Calculated properties

gallium tantalate [Pnc2] by DFT-r2SCAN → formation energy per atom -2.66 eV atom⁻¹
MgCdHg2Te4 [P-42m] by SCAN+rVV10 → formation energy per atom -0.41 eV atom⁻¹
SrCu2O3 [Cmmm] by DFT-HSE06 → formation energy per atom -1.25 eV atom⁻¹
Sn3SSe5 [P3m1] by optPBE-vdW → formation energy per atom -0.36 eV atom⁻¹
NaSr2O6I [Fm-3m] by DFT-r2SCAN → formation energy per atom -1.98 eV atom⁻¹
TiTa2W3 [P4/mmm] by DFT-PBEsol → formation energy per atom -0.03 eV atom⁻¹
Hg3NI3 [Pm] by DFT-PBEsol → formation energy per atom -0.01 eV atom⁻¹
LiVN2 [I-42d] by vdW-DF-cx → formation energy per atom -1.14 eV atom⁻¹
InAsO3 [R3m] by DFT-HSE06 → formation energy per atom -1.43 eV atom⁻¹
Y2In2Se3S3 [P1] by r2SCAN+D3(BJ) (remark: doubtful: it includes the strain energy of another functional's geometry) → formation energy per atom -1.51 eV atom⁻¹
Na2BiInSe4 [P2/m] by DFT (LDA) (remark: doubtful: it includes the strain energy of another functional's geometry) → formation energy per atom -0.75 eV atom⁻¹
Ag2FeSiS4 [Fmm2] by vdW-DF-C09 (remark: doubtful: it includes the strain energy of another functional's geometry) → formation energy per atom -0.41 eV atom⁻¹
IrPdGe [P-62m] by SevenNet-l3i5 (machine-learned potential) → formation energy per atom -0.32 eV atom⁻¹
ordered Cs0.5Rb1.5Te [P-4m2] by DFT-r2SCAN → formation energy per atom -1.21 eV atom⁻¹
VW [P4/nmm] by MACE-MPA-0 (machine-learned potential) → formation energy per atom -0.07 eV atom⁻¹
half-Heusler HfRhBi by DFT-PBEsol → formation energy per atom -0.66 eV atom⁻¹
bismuth copper oxysulfide [P4/nmm] by MS-B86bl → formation energy per atom -0.53 eV atom⁻¹
Lu4PdPt3P4 [Fmm2] by SevenNet-0 (machine-learned potential) → formation energy per atom -1.29 eV atom⁻¹
In4Al2PN5 [P3m1] by r2SCAN+rVV10 → formation energy per atom -0.38 eV atom⁻¹
ZnSnAsSb [R3m] by revTPSS (remark: doubtful: it includes the strain energy of another functional's geometry) → formation energy per atom -0.03 eV atom⁻¹
Zn2Hg2Se2STe [Pm] by PET-OMat-S (machine-learned potential) → formation energy per atom -0.39 eV atom⁻¹
Y2SiSe [I4_1/amd] by DFT-PBEsol → formation energy per atom -1.39 eV atom⁻¹
NbRhCo4 [F-43m] by r2SCAN+rVV10 → formation energy per atom -0.17 eV atom⁻¹
Sn4MgS5 [R-3m] by optB86b-vdW (remark: doubtful: it includes the strain energy of another functional's geometry) → formation energy per atom -0.76 eV atom⁻¹
SnGe4Pb7 [P3m1] by PET-OMat-S (machine-learned potential) → formation energy per atom 0.20 eV atom⁻¹
Ca2PdCuP2 [P-6m2] by MS1 → formation energy per atom -0.93 eV atom⁻¹
Na2AuCoO4 [Cm] by DFT-PBEsol (remark: doubtful: it relaxed to a cell whose proportions differ from the given one's by over 8%) → formation energy per atom -1.00 eV atom⁻¹
Pb2CuO4 [I4/mmm] by DFT-r2SCAN → formation energy per atom -0.83 eV atom⁻¹
In4GaAlAs6 [P3m1] by SCAN+rVV10 → formation energy per atom -0.32 eV atom⁻¹
WV2TaC4 [Pmm2] by DFT-r2SCAN → formation energy per atom -0.43 eV atom⁻¹
SrAgPd2Ga [I-4m2] by rVV10 → formation energy per atom -0.46 eV atom⁻¹
TiTaNb2W4 [C2/m] by PET-OMat-S (machine-learned potential) → formation energy per atom -0.02 eV atom⁻¹